## ReCo8 (I4/mmm), (301) surface
DFT (r2SCAN) results
WF: 5.07 eV